formula, space group, case, functional, remark, result
HfO2/SiO2 on a (001)-oriented silicon substrate, -, Si atom (bonded to 1 H at 1.46 Å and 3 O at 1.61 to 1.62 Å; bonded to the added H; 2.9 Å into the amorphous SiO2 from the SiO2/HfO2 interface nearest the channel's upper face) at interstitial H (charge -1; 2.2 Å into the amorphous SiO2 from the Si/SiO2 interface at the channel's upper face) in a stack, r2SCAN ΔSCF on HSE06 geometries, atoms' shifts narrowly missed their lab check; one small model of the interface; includes a wider rearrangement of the stack; the frozen core made Si's shifts 12% too large in test molecules; includes this model's interface dipole, Si 2p core-level shift relative to the mean binding energy inside defect-free Si 3.09 eV
amorphous InGaZnO4 with 6.9 OH per nm², -, "surface Zn atom (bonded to 4 O; 2.5 Å below the adsorbate-free surface's top heavy atom) beside intact adsorbed InCl3, coverage 0.86 per nm²", r2SCAN+rVV10, "one small patch, and a learned potential made the glass; the surface is metastable, as it has a lower form; partly dissociated, with a bond stretched by over 18%; a bond of the surface opens", shortest Zn-O bond distance 1.89 Å; distance from Zn to its farthest bonded O neighbor 2.04 Å
hydroxyl-covered (0001) face of alpha-Al2O3 bearing 15.3 bridged OH groups per square nanometre, -, "surface O atom (bonded to 2 Al, and to Mo of the adsorbate; level with the adsorbate-free surface's top heavy atom) beside the adsorbed product of the step O-H* + MoOCl4 → O-MoOCl3* + HCl, surface coverage 0.73 nm⁻²", r2SCAN ΔSCF on r2SCAN+rVV10 geometries, "its lab check passed, but had no case like this; the product may have lower forms", "O 1s core ionization energy (relative to the vacuum level of the surface with no adsorbate, calibrated using one experimental peak) 534.70 eV; O 1s core-level shift with respect to the substrate line 0.46 eV; initial-state term of ΔE_B(O 1s) relative to the substrate line 1.20 eV; final-state component of the O 1s CLS (referenced to the substrate line) -0.74 eV"
alpha-Ga2O3, R-3c, "vacancy on O's site, neutral, 1e20 defects/cm³, averaged over directions", HSE06 (partly with r2SCAN force constants) + T-matrix and Boltzmann transport, the same calculation in r2SCAN missed its lab check; may not be converged in the phonon mesh; the change in the bonds probably reaches beyond the atoms calculated; a lower structure may have been missed; this charge state may not be the stable one, phononic thermal conductivity k_ph at 200 K 20.0 W m⁻¹ K⁻¹; phononic thermal conductivity k_ph at 400 K 9.55 W m⁻¹ K⁻¹; phononic thermal conductivity k_ph at 600 K 6.48 W m⁻¹ K⁻¹
"methylated amorphous SiO2 (a model of SiOCH), with 2.8 Si-CH3 and 1.4 OH per nm²", -, "reaction O-H* + TiBr4 → O-TiBr3* + HBr, 1.45 nm² cell", r2SCAN+rVV10, one patch of a glass that a learned potential made; the slab may have a lower form, "q_B(reacting O, TS) from Bader charge analysis -1.42 e; q_B(reacting H, TS) from Bader charge analysis 0.45 e; q_B(reacting Ti, TS) from Bader charge analysis 1.98 e; q_B(reacting Br, TS) from Bader charge analysis -0.48 e"
titanium aluminide (TiAl), P4/mmm, "L10 structure, in tension along [001], other stresses relaxed", r2SCAN meta-GGA, -, length of the most stretched Ti–Al bond at 12.5% tensile strain 2.985 Å; length of the most stretched Ti–Al bond at 15% tensile strain 3.018 Å; length of the most stretched Ti–Al bond at 17.5% tensile strain 3.054 Å
inverse perovskite La3InN, -, r2SCAN-optimized geometry, HSE06 hybrid DFT, "without dispersion, so weakly bound layers or chains may lie too far apart", "specific Sharvin conductance, (001) plane 0.269 ×10¹⁵ S/m²; specific Sharvin conductance, (110) plane 0.283 ×10¹⁵ S/m²; specific Sharvin conductance, (111) plane 0.291 ×10¹⁵ S/m²"
c-boron nitride, -, "arsenic replacing boron (AsB), neutral, defect concentration 1 × 10²⁰ cm⁻³", HSE06 (partly with r2SCAN force constants) + T-matrix and Boltzmann transport, "the same calculation in r2SCAN missed its lab check; from a small supercell, whose images affect the defect strongly", phonon thermal conductivity at 300 K with the defect's mass mismatch but unchanged force constants 376 W m⁻¹ K⁻¹; lattice thermal conductivity κ_L at 300 K including only the force-constant perturbation of the defect 395 W m⁻¹ K⁻¹
"bare Si(100), with buckled dimers (p(2×2))", -, "Si atom (in ClSi; bonded to Cl, and to 3 Si of the surface) of reacted SiCl2 (split into ClSi (on Si) and Cl (on Si)), coverage 0.85 per nm²", r2SCAN ΔSCF on r2SCAN+rVV10 geometries, not checked against measurements; other products may be lower, Si 2p3/2 core-level shift with respect to Si bound to 2 Cl atoms in gaseous SiCl2 -3.67 eV; initial-state component of the Si 2p3/2 binding energy shift with respect to Si coordinated by 2 Cl atoms in gaseous SiCl2 -0.17 eV; Si 2p3/2 final-state shift (screening part only) vs. Si bonded to 2 Cl in SiCl2(g) -3.50 eV
rutile (titanium dioxide), -, strontium replacing titanium (SrTi), DD-RSH-CAM, -, (0/-) CTL above the VBM 0.35 eV; (0/-) CTL below the CBM 3.73 eV; (-/2-) CTL above the VBM 1.01 eV; (-/2-) CTL below the CBM 3.07 eV
B substituting for Si at the (011) twin boundary in C54 TiSi2, -, "one solute atom per 1.13 nm², with a the shortest axis and c the longest", RPBE, not checked against measurements; the fracture surfaces are metastable, "Rice-Wang change in work of separation per solute atom, solute at its most stable site on either fracture surface (negative if embrittling) -1.09 eV"
a free-standing (010) film of 4 cation layers cut from polar orthorhombic (Pca21) Hf0.5Zr0.5O2, -, "polar axis c, Hf and Zr in alternate planes, bare", one-shot HSE06 on r2SCAN+rVV10 orbitals and geometries, this method missed its lab check; the k-mesh can miss a band edge, bulk-referenced ionization potential (average of the two surfaces) 8.46 eV
SiH3CH3(ads) → CH3(ads) + SiH3(ads) on NiSi2(111) with Si termination, -, -, harmonic transition-state theory on RPBE//rev-vdW-DF2, -, base-10 logarithm of the per-site reverse rate constant in s⁻¹ at 300 °C and unit coverages -9.2; log10 of the reactive sticking coefficient at 300 °C -20.4
Dy2O3, Ia-3, "substitutional C on the Dy site, Wyckoff position 24d, coordinated by 6 O at an average distance of 2.28 Å", G₀W₀@r2SCAN + r2SCAN relaxation energies, a charge may not be stable; the host's gap may be too narrow; not converged with the cell's size; not checked against measurements; 4f levels left out, (2-/3-) CTL above the VBM 5.29 eV
adsorbate-free Cu(111) surface, -, "ordered monolayer of the amine C4H11N (R-NH2 → RNH2*, R = butyl)", optB88-vdW on rev-vdW-DF2 geometries, "not checked against measurements; a small difference, which magnifies errors; at one density or more, not every molecule is bonded to the surface", differential reaction energy per molecule from 4.55 to 5.21 molecules/nm² (negative = favorable) -1.2 eV
amorphous In-Ga-Zn oxide (In:Ga:Zn = 1:1:2), -, "Zn atom (neighbours O at 2.02, 2.10, 2.15 and 2.27 Å; H at 1.69 Å; nearest metal In at 3.01 Å; 1.69 Å from the defect) at an O vacancy holding two H (charge 0; as two H on metals; the missing O was bonded to 1 In and 3 Zn; nearest metals Zn at 1.8 Å, In at 2.1 Å, Zn at 2.1 Å, Zn at 2.6 Å and Zn at 3.5 Å)", LAK ΔSCF on r2SCAN geometries, not checked against measurements; a learned potential made the glass, zinc 2p core-level binding energy minus its mean value in the film without defects 0.35 eV
Ga DB (As_2O back-bonded) near Al2O3/In0.5Ga0.5As(001) with cation termination, -, "0.5 Å into the In0.5Ga0.5As from interface 2, the lower cation-terminated (001) face of In0.5Ga0.5As against Al2O3, total charge 0, reaction: Ga• + H2O → Ga-OH + H", LC-ωPBE, "one path at one site in one model; the released atom ends up bonded, not free; the products have a lower arrangement; not checked against measurements", final-state energy relative to the isolated neutral dangling bond and gas-phase H2O 0.02 eV
1 ML H(fcc)/Ru(0001), -, "C atom (in C6H18N3Sn; bonded to 3 H and N; one of 6 alike) of reacted Sn(NMe2)4 (split into C6H18N3Sn (on Ru) and C2H7N (with H from the slab, with no bond to the surface)), surface coverage 0.99 nm⁻²", PBEsol ΔSCF on r2SCAN+rVV10 geometries, "its lab check passed, but had no case like this; other products may be lower; the hole is probably overscreened in this small cell; a charge-transfer final state, so the main line may lie higher", Fermi-referenced C 1s XPS binding energy calibrated to a single measured peak 285.40 eV
bare monoclinic HfO2(-111), -, "surface Hf atom (bonded to 6 O, and to N of the adsorbate; 1.2 Å below the adsorbate-free surface's top heavy atom) beside reacted SiH2(NHtBu)2 (split into C4H12NSi (on Hf and O) and C4H10N (on Hf)), coverage 0.76 per nm²", HSE06 ΔSCF on r2SCAN+rVV10 geometries, "its lab check passed, but had no case like this; other products may be lower; less sure for a transition metal in a compound", Hf 4f7/2 core-level shift with respect to the substrate line -0.45 eV
vanadium disilicide (VSi2), P6222, platinum replacing vanadium (Pt_V), RPBE, not checked against measurements, "relative formation energy of Pt (most stable site = 0) under extreme V-rich conditions, at which a native defect forms at no energy cost 1.30 eV; relative formation energy of Pt (most stable site = 0) under extreme Si-rich conditions, at which a native defect forms at no energy cost 0.00 eV; defect formation energy relative to the lowest-energy Pt site, with chemical potentials halfway between their extremes 0.00 eV"
"Mo native oxide, modeled as a-MoO3 with 4.1 OH/nm²", -, "reaction MoCp2H2 → MoH(C5H5)2* + H* (MoCp2H2 = bis(cyclopentadienyl)dihydridomolybdenum), 1.46 nm² surface unit cell", r2SCAN+rVV10, one patch of a glass that a learned potential made, "length of the Mo-O bond created by the reaction, measured in the product 2.03 Å; length of the H-Mo bond created by the reaction, measured in the product 1.70 Å"
Sn single atom + V_Se(top) in free-standing 1H-MoSe2 monolayer, -, "deposited from above, final relaxed position, 80 atoms in the periodic sheet", r2SCAN+rVV10, -, E_HOMO − E_vac (atom side) -5.34 eV; E_LUMO vs. vacuum level on the side with the atom -4.70 eV
gaseous i-C3F7CN, -, name: heptafluoroisobutyronitrile, ωB97M-V without VV10//ωB97X-D3(BJ), -, permanent dipole moment 1.60 D; orientationally averaged static electronic polarizability 8.69 Å^3
"loss of one H atom from adsorbed CH2OH to the Rh(211) surface, leaving HCHO* and H*", -, -, harmonic transition-state theory on RPBE//rev-vdW-DF2, -, log10 of the rate constant of the forward reaction in s⁻¹ at 200 °C 7.4; log10 of the rate constant of the forward reaction in s⁻¹ at 300 °C 8.3; log10 of the rate constant of the forward reaction in s⁻¹ at 400 °C 9.0; base-10 logarithm of the per-site reverse rate constant in s⁻¹ at 300 °C and unit coverages 4.6